Q: What does PBE0-D3(BJ)//ωB97X-D3(BJ) give for the addition reaction RuO4 + NH3 → RuO2(NH2O)(OH) in the gas phase (remark: not checked against measurements; part of the path wasn't followed, so the barrier may be higher)?
A: The ΔH‡(298 K) relative to separated reactants on the singlet surface is 73.8 kJ mol⁻¹.

Q: What does optB88-vdW//PBE0-D3(BJ) give for the gas-phase reaction Al(C2H5)2I → AlH(C2H5)I + C2H4 (remark: the same calculation in ωB97M-V missed its lab check on main-group barriers)?
A: The activation enthalpy at 298 K (one step) is 116.4 kJ mol⁻¹.

Task: estimate the r2SCAN-D4//ωB97X-D3(BJ) result for the gas-phase reaction MoO2Br2 + HI → MoO2BrI + HBr (remark: the same calculation in ωB97M-V missed its lab check on activation energies).
Answer: ΔH‡(298 K) relative to separated reactants on the singlet surface 44.0 kJ mol⁻¹

Task: estimate the ωB97M(2)//PBE0-D3(BJ) result for the gas-phase reaction Rh(Me-amd)(CO)2 + NH3 → Rh(NH2)(CO)2 + HMe-amd (Me-amd: N,N'-dimethylacetamidinato) (remark: not checked against measurements; the saddle lies below the separated products; the reactants first form a complex; the barrier from the reactants' complex may be much higher).
Answer: enthalpy of activation, ΔH‡, at T = 298 K for a single step, with separated reactants as the zero of enthalpy -8.4 kJ mol⁻¹

Task: estimate the ωB97M-V//PBE0-D3(BJ) result for the gas-phase reaction GaH2(iPr) → GaH3 + propene (remark: this method missed its lab check).
Answer: enthalpy of activation at 298 K (one step) 133.8 kJ mol⁻¹, Gibbs free energy of activation at 298 K and 1 bar (one step) 138 kJ mol⁻¹, Gibbs free energy of activation at 500 K and 1 bar (one step) 140 kJ mol⁻¹ and Gibbs free energy of activation at 700 K and 1 bar (one step) 142 kJ mol⁻¹

Task: estimate the PBE0-D3(BJ)//ωB97X-D3(BJ) result for the gas-phase reaction MoF6 + SiH(NH2)3 → MoHF5 + SiF(NH2)3 (second reactant: a molecular model of a hydride on nitride; surface modeled: silicon nitride) (remark: not checked against measurements).
Answer: ΔH‡(298 K) relative to separated reactants on the singlet surface 25.3 kJ mol⁻¹

Task: estimate the CCSD(T)//ωB97X-D3(BJ) result for the gas-phase protolysis Si(CH3)3(N(CH3)2) + HCl → SiCl(CH3)3 + HN(CH3)2 (remark: the same calculation in ωB97M-V missed its lab check on activation energies).
Answer: ΔH‡(298 K) relative to separated reactants on the singlet surface 12.0 kJ mol⁻¹

Q: What does ωB97M-V//ωB97X-D3(BJ) give for the gas-phase reaction AlF3 + HCl → AlClF2 + HF (remark: this method missed its lab check on activation energies; the saddle lies below the separated products)?
A: The ΔH‡(298 K) relative to separated reactants on the singlet surface is -24.4 kJ mol⁻¹.

Q: What does ωB97M-V//PBE0-D3(BJ) give for the gas-phase reaction AlH2(NMe2) → AlH + HNMe2 (remark: not checked against measurements; the program warned about an electronic state)?
A: The enthalpy of activation at 298 K (one step) is 286.3 kJ mol⁻¹, the Gibbs free energy of activation at 298 K and 1 bar (one step) is 283 kJ mol⁻¹, the Gibbs free energy of activation at 500 K and 1 bar (one step) is 281 kJ mol⁻¹ and the Gibbs free energy of activation at 700 K and 1 bar (one step) is 280 kJ mol⁻¹.

Q: What does PBE0-D3(BJ) give for the gas-phase reaction Mg(EtCp)2 + H2O → Mg(EtCp)(OH) + EtCpH (remark: not checked against measurements; the saddle lies below the separated products; the barrier from the reactants' complex may be much higher)?
A: The enthalpy of activation, ΔH‡, at T = 298 K for a single step, with separated reactants as the zero of enthalpy is 9.6 kJ mol⁻¹ and the single-step activation entropy from isolated reactants at T = 298 K, p = 1 bar is -148 J/(mol K).

Task: estimate the CCSD(T)//ωB97X-D3(BJ) result for the gas-phase protolysis SiH2I2 + HCl → SiH2ClI + HI (remark: the same calculation in ωB97M-V missed its lab check on activation energies; its basis overbinds saddles with such heavy atoms, so the barrier is probably too low).
Answer: ΔH‡(298 K) relative to separated reactants on the singlet surface 147.6 kJ mol⁻¹

Task: estimate the PBE0-D3(BJ) result for the gas-phase reaction SnMe3(iPr) → SnHMe3 + propene (remark: not checked against measurements).
Answer: enthalpy of activation at 298 K (one step) 320.2 kJ mol⁻¹ and ΔS^‡ for one step at 298 K, 1 bar 1 J/(mol K)

Task: estimate the ωB97M-V//PBE0-D3(BJ) result for the gas-phase reaction GaMe2(NEt2) → GaMe2(NHEt) + C2H4 (remark: not checked against measurements).
Answer: enthalpy of activation at 298 K (one step) 280.8 kJ mol⁻¹, Gibbs free energy of activation at 298 K and 1 bar (one step) 281 kJ mol⁻¹, Gibbs free energy of activation at 500 K and 1 bar (one step) 280 kJ mol⁻¹ and Gibbs free energy of activation at 700 K and 1 bar (one step) 279 kJ mol⁻¹

Task: estimate the ωB97M(2)//PBE0-D3(BJ) result for the gas-phase reaction AlH2(tBu) → AlH + isobutane (remark: not checked against measurements).
Answer: enthalpy of activation at 298 K (one step) 240.7 kJ mol⁻¹

Q: What does ωB97M-V//ωB97X-D3(BJ) give for the gas-phase reaction WCl5 + Si(CH3)(OSiH3)3 → W(CH3)Cl4 + SiCl(OSiH3)3 (second reactant: a molecular model of a methyl; surface modeled: a low-k organosilicate) (remark: not checked against measurements; strong spin-orbit coupling is left out)?
A: The ΔH‡(298 K) relative to separated reactants on the doublet surface is 136.4 kJ mol⁻¹.

Q: What does PW6B95-D3(BJ)//ωB97X-D3(BJ) give for the protonolysis channel of the gas-phase WF6 + HN(CH3)2 reaction leading to W(N(CH3)2)F5 + HF (remark: the same calculation in ωB97M-V missed its lab check on activation energies)?
A: The ΔH‡(298 K) relative to separated reactants on the singlet surface is 82.2 kJ mol⁻¹.

Q: What does ωB97M-V//PBE0-D3(BJ) give for the gas-phase reaction SnBr4 + H2O → SnBr3(OH) + HBr (remark: not checked against measurements; the barrier from the reactants' complex may be much higher)?
A: The enthalpy of activation, ΔH‡, at T = 298 K for a single step, with separated reactants as the zero of enthalpy is 76.7 kJ mol⁻¹, the single-step activation free energy from separated reactants at 298 K and 1 bar is 115 kJ mol⁻¹, the single-step activation free energy from separated reactants at 500 K and 1 bar is 142 kJ mol⁻¹ and the single-step activation free energy from separated reactants at 700 K and 1 bar is 168 kJ mol⁻¹.

Task: estimate the CCSD(T)//PBE0-D3(BJ) result for the gas-phase reaction Sr(dmap)2 + H2O → Sr(OH)(dmap) + Hdmap (dmap: 1-dimethylamino-2-propoxo) (remark: not checked against measurements; the saddle lies below the separated products; the reactants first form a complex; the barrier from the reactants' complex may be much higher).
Answer: enthalpy of activation, ΔH‡, at T = 298 K for a single step, with separated reactants as the zero of enthalpy -95.2 kJ mol⁻¹

Q: What does ωB97M-V//PBE0-D3(BJ) give for the gas-phase reaction ZnHPh → Zn + C6H6 (remark: not checked against measurements; spin-contaminated)?
A: The enthalpy of activation at 298 K (one step) is 349.4 kJ mol⁻¹, the Gibbs free energy of activation at 298 K and 1 bar (one step) is 341 kJ mol⁻¹, the Gibbs free energy of activation at 500 K and 1 bar (one step) is 336 kJ mol⁻¹ and the Gibbs free energy of activation at 700 K and 1 bar (one step) is 333 kJ mol⁻¹.

Task: estimate the r2SCAN-D4//ωB97X-D3(BJ) result for the gas-phase reaction CoCp(CO)2 + Si(CH3)(OSiH3)3 → Co(CH3)(CO)2 + Si(OSiH3)3(cyclo[CHCHCHCHCH]) (second reactant: a molecular model of a methyl; surface modeled: a low-k organosilicate) (remark: not checked against measurements).
Answer: activation enthalpy ΔH‡ at 298 K for the triplet pathway from isolated reactants 271.5 kJ mol⁻¹

Q: What does ωB97M(2)//PBE0-D3(BJ) give for the gas-phase reaction SiCl3(O2CH) → SiHCl3 + CO2 (remark: not checked against measurements)?
A: The enthalpy of activation at 298 K (one step) is 240.2 kJ mol⁻¹.

Task: estimate the CCSD(T)//PBE0-D3(BJ) result for the gas-phase reaction SiEt4 + HF → SiEt3F + C2H6 (remark: not checked against measurements; the barrier from the reactants' complex may be much higher).
Answer: enthalpy of activation, ΔH‡, at T = 298 K for a single step, with separated reactants as the zero of enthalpy 157.6 kJ mol⁻¹

Q: What does r2SCAN-D4//ωB97X-D3(BJ) give for the gas-phase reaction WOF4 + HI → WOF3I + HF (remark: the same calculation in ωB97M-V missed its lab check on activation energies)?
A: The ΔH‡(298 K) relative to separated reactants on the singlet surface is 47.3 kJ mol⁻¹.

Task: estimate the ωB97M-V//ωB97X-D3(BJ) result for the gas-phase reaction CH3CH2SH + SiCl(OSiH3)3 → HCl + Si(OSiH3)3(SCH2CH3) (second reactant: a molecular model of a chloride; surface modeled: silica) (remark: not checked against measurements).
Answer: ΔH‡(298 K) relative to separated reactants on the singlet surface 101.1 kJ mol⁻¹

Task: estimate the ωB97M-V//ωB97X-D3(BJ) result for gas-phase ligand exchange between SiHCl3 and Al(C2H5)3 to form SiCl3CH2CH3 and AlH(C2H5)2 (remark: not checked against measurements).
Answer: ΔH‡(298 K) relative to separated reactants on the singlet surface 70.3 kJ mol⁻¹

Task: estimate the PBE0-D3(BJ)//ωB97X-D3(BJ) result for the gas-phase reaction HF + cyclo[NHSiH2NHSiH2] → NH2SiH2NHSiH2F (second reactant: a molecular model of a silazane ring of two Si; surface modeled: silicon nitride) (remark: not checked against measurements; a structure keeps a stray imaginary mode).
Answer: ΔH‡(298 K) relative to separated reactants on the singlet surface 24.9 kJ mol⁻¹

Task: estimate the PW6B95-D3(BJ)//ωB97X-D3(BJ) result for the gas-phase abstraction Si(CH3)3(N(CH3)2) + CH3 → Si(CH3)3(N(CH2)(CH3)) + CH4 (remark: the same calculation in ωB97M-V missed its lab check on activation energies).
Answer: ΔH‡(298 K) relative to separated reactants on the doublet surface 20.8 kJ mol⁻¹

Q: What does CCSD(T)//ωB97X-D3(BJ) give for the reaction TiF4(g) + SiHCl3(g) → Ti(SiCl3)F3(g) + HF(g) (remark: not checked against measurements; its basis overbinds saddles with such heavy atoms, so the barrier is probably too low)?
A: The ΔH‡(298 K) relative to separated reactants on the singlet surface is 220.5 kJ mol⁻¹.

Q: What does ωB97M(2)//PBE0-D3(BJ) give for the gas-phase reaction Rh(iPr-amd)(CO)2 + H2 → RhH(CO)2 + HiPr-amd (iPr-amd: N,N'-diisopropylacetamidinato) (remark: not checked against measurements; the saddle lies below the separated products; oxidative addition wasn't searched)?
A: The enthalpy of activation, ΔH‡, at T = 298 K for a single step, with separated reactants as the zero of enthalpy is 87.2 kJ mol⁻¹.

Q: What does CCSD(T)//PBE0-D3(BJ) give for the gas-phase reaction Ru(EtCp)Et(CO)2 + SiH4 → Ru(EtCp)H(CO)2 + SiH3Et (remark: not checked against measurements; oxidative addition wasn't searched)?
A: The enthalpy of activation, ΔH‡, at T = 298 K for a single step, with separated reactants as the zero of enthalpy is 311.1 kJ mol⁻¹.

Q: What does ωB97M-V//PBE0-D3(BJ) give for the gas-phase reaction TaCl5 + HF → TaFCl4 + HCl (remark: not checked against measurements; the reactants first form a complex; the barrier from the reactants' complex may be much higher)?
A: The enthalpy of activation, ΔH‡, at T = 298 K for a single step, with separated reactants as the zero of enthalpy is -6.0 kJ mol⁻¹, the single-step activation free energy from separated reactants at 298 K and 1 bar is 35 kJ mol⁻¹, the single-step activation free energy from separated reactants at 500 K and 1 bar is 63 kJ mol⁻¹ and the single-step activation free energy from separated reactants at 700 K and 1 bar is 91 kJ mol⁻¹.

Q: What does r2SCAN-D4//ωB97X-D3(BJ) give for the gas-phase reaction Mo(MeCp)(CO)(NO) + Si(NH2)4 → MoH(NHSi(NH2)3)(MeCp)(CO)(NO) (second reactant: a molecular model of an amino group; surface modeled: silicon nitride) (remark: not checked against measurements)?
A: The ΔH‡(298 K) relative to separated reactants on the singlet surface is -28.4 kJ mol⁻¹.